DFT results

crystal & system & method & remark & result \\
\hline
amorphous TiO2 with 4.1 OH per nm² & reaction [C2H3O2]* + MoO2Cl2 → Cl* + [C2H3O2]MoO2Cl* at a full inhibitor layer of acetic acid (bound by AcOH + OH* → C2H3O2* + H2O; 4.1 per nm²), less one molecule per cell,, 1.46 nm² cell & rev-vdW-DF2//r2SCAN+rVV10 & not checked against measurements; from a constrained structure, not a true saddle; one patch of a glass that a learned potential made & transition-state energy relative to the separated reactants -0.21 eV; reaction barrier from the adsorbed state 0.56 eV \\
amorphous HfO$_2$ surface bearing 6.7 OH groups per nm² & reaction O-H* + HfCp2Me2 → O-Hf(C5H5)2Me* + CH4 (HfCp2Me2 = bis(cyclopentadienyl)dimethylhafnium) at a full inhibitor layer of acetylacetone (enol) (bound by Hacac + OH* → C5H7O2* + H2O; 3.3 per nm²), 1.19 nm² supercell & HSE06-D3(BJ)//r2SCAN+rVV10 & not checked against measurements; a surface atom is drawn up, over an unknown barrier; an unconfirmed saddle; one patch of a glass that a learned potential made & transition-state energy relative to the separated reactants 1.78 eV; reaction barrier from the adsorbed state 2.47 eV; ΔE$_{TS}$ = E$_{TS}$(with inhibitor) − E$_{TS}$(without inhibitor), best site on each surface 2.25 eV \\
bare Pt(111) & reaction MoO2Cl2 → MoO2Cl* + Cl* at a full inhibitor layer of butanethiol (bound by BuSH → C4H9S* + ½ H2; 5.4 per nm²), 1.67 nm² cell & rev-vdW-DF2//r2SCAN+rVV10 & not checked against measurements; from a constrained structure, not a true saddle; the top may be a constrained point on the way into the layer & transition-state energy relative to the separated reactants 1.26 eV; ΔE$_{TS}$ = E$_{TS}$(with inhibitor) − E$_{TS}$(without inhibitor), best site on each surface 2.35 eV \\
clean W(110) & reaction Zr(NMe2)4 → C8H23N4Zr* + H* (by C-H scission; Zr(NMe2)4 = tetrakis(dimethylamido)zirconium) at a full inhibitor layer of (dimethylamino)trimethylsilane (bound by SiMe3(NMe2) → SiC5H14N* + ½ H2; 2.0 per nm²), less one molecule per cell,, 1.48 nm² supercell & optB88-vdW//r2SCAN+rVV10 & not checked against measurements; other bonds change too & transition-state energy relative to the separated reactants -1.29 eV; reaction barrier from the adsorbed state 0.59 eV; ΔE$_{TS}$ = E$_{TS}$(with inhibitor) − E$_{TS}$(without inhibitor), best site on each surface 1.80 eV; energy of the adsorbed products relative to the separated reactants -2.45 eV \\
organosilica glass (SiCOH) with equimolar CH3 and Si (model composition Si$_{22}$C$_{22}$O$_{33}$H$_{66}$) & reaction Si-O + H2 → Si-H + H-O of one molecule with one Si-O bond, one representative site, d(Si–O) = 1.64 Å, ∠Si–O–Si = 149°, attacked Si bound to 2 O + 2 C, leaving O to 2 Si & PBE0-D3(BJ) on r2SCAN+rVV10 geometries & barely checked against measurements; the glass is a bond-switching model; probably about 0.2 eV too low, to judge by coupled cluster on molecules & ΔE‡ (relative to the separated gas molecule and glass) 2.70 eV; activation energy E$_a$ from the lowest-energy pre-reaction state at the bond 2.70 eV \\
SiOCN (amorphous, 11 at% H, model formula Si$_{40}$O$_{40}$N$_{18}$C$_{10}$H$_{14}$) & reaction Si-N + H2O → Si-OH + H-N of one molecule with one Si-N bond, at one 1.75 Å Si–N bond selected for a low-energy product, attacked Si coordinated by 2 O and 2 N, leaving N by 3 Si at 125° and 126° to that bond & r2SCAN on r2SCAN+rVV10 geometries & barely checked against measurements; the glass is a bond-switching model; probably about 0.2 eV too low, to judge by coupled cluster on molecules & ΔE‡ (relative to the separated gas molecule and glass) 1.22 eV; activation energy E$_a$ from the lowest-energy pre-reaction state at the bond 1.73 eV \\
W native oxide, modeled as a-WO$_3$ with 4.1 OH/nm² & reaction [C5H13O2Si]* + Ru(tmm)(CO)3 → [C5H13O2Si]Ru(tmm)(CO)2* + CO (Ru(tmm)(CO)3 = tricarbonyl(trimethylenemethane)ruthenium) at a full inhibitor layer of trimethoxy(propyl)silane (bound by Si(nPr)(OMe)3 + H* → SiC5H13O2* + CH4O; 2.0 per nm²), 1.46 nm² supercell & rev-vdW-DF2//r2SCAN+rVV10 & not checked against measurements; an unconfirmed saddle; one patch of a glass that a learned potential made & transition-state energy relative to the separated reactants 1.62 eV; reaction barrier from the adsorbed state 2.11 eV \\
amorphous SiO$_2$ surface bearing 4.1 OH groups per nm² & reaction O-[C3H9Si]* + Hf(NO3)4 → O-Hf(NO3)3* + [C3H9Si]NO3 at a full inhibitor layer of (dimethylamino)trimethylsilane (bound by SiMe3(NMe2) + H* → SiC3H9* + C2H7N; 2.8 per nm²), 1.45 nm² supercell & r2SCAN+rVV10 & not checked against measurements; one patch of a glass that a learned potential made; the slab has a lower form & transition-state energy relative to the separated reactants 1.14 eV; reaction barrier from the adsorbed state 1.87 eV; energy of the adsorbed products relative to the separated reactants 0.36 eV; overall energy change of reaction from isolated reactants to isolated products 0.07 eV \\
Cu$_2$O(100) surface bearing 5.6 bridging OH groups per nm², representing the native oxide of copper & reaction [C4H9O3P]H* + Ru(EtCp)2 → [C4H9O3P]Ru(EtCp)* + EtCpH (Ru(EtCp)2 = bis(ethylcyclopentadienyl)ruthenium) at a full inhibitor layer of butylphosphonic acid (bound by BuPO3H2 + OH* → PC4H10O3* + H2O; 5.6 per nm²), 1.43 nm² supercell & HSE06-D3(BJ)//r2SCAN+rVV10 & not checked against measurements; a surface atom is drawn up, over an unknown barrier; from a constrained structure, not a true saddle & transition-state energy relative to the separated reactants 8.21 eV \\
bare Ru(0001) & reaction HfCl4 → HfCl3* + Cl* at a full inhibitor layer of trichloro(propyl)silane (bound by Si(nPr)Cl3 → SiC3H7Cl* + 2 Cl*; 1.3 per nm²), 1.57 nm² cell & rev-vdW-DF2//r2SCAN+rVV10 & not checked against measurements; a higher saddle may lie on the way; the inhibitors move aside, over an unknown barrier & transition-state energy relative to the separated reactants -1.68 eV; reaction barrier from the adsorbed state 0.31 eV; ΔE$_{TS}$ = E$_{TS}$(with inhibitor) − E$_{TS}$(without inhibitor), best site on each surface 0.65 eV \\
hydrogenated a-SiCN containing 21 atom % H (Si$_{46}$N$_{32}$C$_{26}$H$_{28}$ supercell) & reaction Si-H + NH3 → Si-NH2 + H2 of one molecule with one Si-H bond, minimum encountered when sampling such bonds & rev-vdW-DF2 on r2SCAN+rVV10 geometries & barely checked against measurements; the glass is a bond-switching model; this glass's gap and easiest reactions may be those of defects; probably about 0.2 eV too low, to judge by coupled cluster on molecules & ΔE‡ (relative to the separated gas molecule and glass) 0.60 eV \\
amorphous Al$_2$O$_3$ surface bearing 7.2 OH groups per nm² & reaction O-H* + Hf(NMe2)4 → O-Hf(NMe2)3* + HNMe2 (Hf(NMe2)4 = tetrakis(dimethylamido)hafnium) at a full inhibitor layer of aniline (bound by aniline + OH* → C6H6N* + H2O; 4.5 per nm²), less one molecule per cell,, 1.11 nm² supercell & ωB97M-V//r2SCAN+rVV10 & not checked against measurements; from a constrained structure, not a true saddle; one patch of a glass that a learned potential made; the slab has a lower form & transition-state energy relative to the separated reactants 3.13 eV; reaction barrier from the adsorbed state 3.97 eV \\
a-Si$_3$N$_4$ slab terminated by NH$_2$ (4.3 nm⁻²) and NH (4.3 nm⁻²) & reaction WF6 → WF5* + F* at a full inhibitor layer of acetylacetone (enol) (bound by Hacac + NH2* → C5H7O2* + NH3; 3.4 per nm²), less one molecule per cell,, 1.16 nm² supercell & r2SCAN+rVV10 & not checked against measurements; an unconfirmed saddle; its edge-sharing tetrahedra may be unusually reactive; one patch of a glass that a learned potential made; the slab has a lower form & transition-state energy relative to the separated reactants 1.06 eV; reaction barrier from the adsorbed state 1.53 eV; ΔE$_{TS}$ = E$_{TS}$(with inhibitor) − E$_{TS}$(without inhibitor), best site on each surface 1.60 eV \\
amorphous Si2N2O & reaction Si-N + H2 → Si-H + H-N of one molecule with one Si-N bond, mean over 3 typical bonds & rev-vdW-DF2 on r2SCAN+rVV10 geometries & barely checked against measurements; a learned potential made the glass; probably about 0.2 eV too low, to judge by coupled cluster on molecules; at some sites the attacked bond doesn't fully break & ΔE‡ (relative to the separated gas molecule and glass) 2.76 eV; activation energy E$_a$ from the lowest-energy pre-reaction state at the bond 2.20 eV \\
clean C54-TiSi$_2$(001) & reaction [C4H12NSi]* + Hf(NMe2)4 → NMe2* + [C4H12NSi]Hf(NMe2)3* (Hf(NMe2)4 = tetrakis(dimethylamido)hafnium) at a full inhibitor layer of bis(dimethylamino)dimethylsilane (bound by SiMe2(NMe2)2 → SiC4H12N* + C2H6N*; 1.3 per nm²), 1.57 nm² supercell & optB88-vdW//r2SCAN+rVV10 & not checked against measurements; from a constrained structure, not a true saddle; other bonds change too; the slab has a lower form & transition-state energy relative to the separated reactants 2.74 eV; reaction barrier from the adsorbed state 3.63 eV \\
silicon-rich amorphous SiN:H network in which H makes up 13% of the atoms (Si$_{52}$N$_{56}$H$_{16}$ cell) & reaction Si-H + H2O → Si-OH + H2 of one molecule with one Si-H bond, average of 3 typical bonds & rev-vdW-DF2 on r2SCAN+rVV10 geometries & barely checked against measurements; the glass is a bond-switching model; probably about 0.2 eV too low, to judge by coupled cluster on molecules & ΔE‡ (relative to the separated gas molecule and glass) 1.40 eV; activation energy E$_a$ from the lowest-energy pre-reaction state at the bond 1.82 eV \\
organosilicate glass (SiCOH) with CH3/Si = 2/3 (Si$_{27}$C$_{18}$O$_{45}$H$_{54}$ model) & reaction Si-CH3 + NH3 → Si-NH2 + CH4 of one molecule with one Si-CH3 bond, single site chosen for a low-energy transition state: bond length 1.83 Å, Si under attack with 3 O and 1 C neighbors, departing C with 3 H and 1 Si neighbors and angles to the bond of 110°, 110° and 112° & r2SCAN on r2SCAN+rVV10 geometries & barely checked against measurements; the glass is a bond-switching model; probably about 0.2 eV too low, to judge by coupled cluster on molecules & ΔE‡ (relative to the separated gas molecule and glass) 1.98 eV; activation energy E$_a$ from the lowest-energy pre-reaction state at the bond 1.47 eV \\
bare (100) face of TiN & reaction Mo(PhEt)2 → C16H19Mo* + H* (by C-H scission, on the surface's metal atoms; Mo(PhEt)2 = bis(ethylbenzene)molybdenum), 1.16 nm² supercell & rev-vdW-DF2//r2SCAN+rVV10 & r2SCAN+rVV10 missed its lab check on barriers; a structure isn't fully relaxed; crowded by its periodic images & transition-state energy relative to the separated reactants 0.19 eV \\
native oxide of Co metal (wurtzite CoO(0001) model, 5.7 bridging OH groups per nm²) & reaction HfCl4 → HfCl3* + Cl* at a full inhibitor layer of acetic acid (bound by AcOH + OH* → C2H3O2* + H2O; 5.7 per nm²), 1.40 nm² supercell & HSE06-D3(BJ)//r2SCAN+rVV10 & not checked against measurements; an unconfirmed saddle & transition-state energy relative to the separated reactants 0.56 eV; reaction barrier from the adsorbed state 1.12 eV; ΔE$_{TS}$ = E$_{TS}$(with inhibitor) − E$_{TS}$(without inhibitor), best site on each surface 3.53 eV \\
hydrogenated a-SiCN containing 39 atom % H (Si$_{36}$N$_{22}$C$_{28}$H$_{54}$ supercell) & reaction Si-N + H2 → Si-H + H-N of one molecule with one Si-N bond, single representative site, d(Si–N) = 1.77 Å, attacked Si coordination: 1 N + 3 C, leaving N coordination: 3 Si, ∠Si–N–Si = 113° and 119° to the breaking bond & r2SCAN+rVV10 & barely checked against measurements; the glass is a bond-switching model; probably about 0.2 eV too low, to judge by coupled cluster on molecules; the highest of 2 saddles & ΔE‡ (relative to the separated gas molecule and glass) 2.63 eV; activation energy E$_a$ from the lowest-energy pre-reaction state at the bond 2.72 eV \\
clean Cu(111) & reaction HfCp(NMe2)3 → C11H22HfN3* + H* (by C-H scission; HfCp(NMe2)3 = (cyclopentadienyl)tris(dimethylamido)hafnium) at a full inhibitor layer of aniline (bound by aniline → C6H6N* + ½ H2; 5.4 per nm²), 1.48 nm² supercell & r2SCAN+rVV10 & not checked against measurements; a surface atom is drawn up, over an unknown barrier; from a constrained structure, not a true saddle & transition-state energy relative to the separated reactants 2.72 eV; reaction barrier from the adsorbed state 3.35 eV; ΔE$_{TS}$ = E$_{TS}$(with inhibitor) − E$_{TS}$(without inhibitor), best site on each surface 3.36 eV \\
amorphous-phase Sc$_2$O$_3$ & reaction Sc-O + H2O → Sc-OH + H-O of one molecule with one Sc-O bond, one bond chosen for a low-lying TS, d(Sc–O) = 2.02 Å, ∠Sc–O–Sc = 98° and 123° from this bond, 6 O on the attacked Sc, 3 Sc on the leaving O & r2SCAN+rVV10 & barely checked against measurements; a learned potential made the glass; other bonds change too; probably about 0.2 eV too low, to judge by coupled cluster on molecules; the search is unsure in glasses with a metal; the attacked bond doesn't fully break & ΔE‡ (relative to the separated gas molecule and glass) -0.14 eV; activation energy E$_a$ from the lowest-energy pre-reaction state at the bond 0.05 eV \\
clean Co(0001) & reaction HfCp(NMe2)3 → Hf(NMe2)3* + C5H5* (HfCp(NMe2)3 = (cyclopentadienyl)tris(dimethylamido)hafnium), 0.84 nm² supercell & optB88-vdW//r2SCAN+rVV10 & r2SCAN+rVV10 missed its lab check on barriers; from a constrained structure, not a true saddle & transition-state energy relative to the separated reactants -0.96 eV \\
hydrogen-free silicon oxycarbide glass with 9 atomic percent carbon (simulated as Si$_{42}$C$_{10}$O$_{64}$) & reaction Si-C + H2 → Si-H + H-C of one molecule with one Si-C bond, minimum encountered when sampling such bonds & rev-vdW-DF2 on r2SCAN+rVV10 geometries & barely checked against measurements; the glass is a bond-switching model; probably about 0.2 eV too low, to judge by coupled cluster on molecules & ΔE‡ (relative to the separated gas molecule and glass) 1.49 eV \\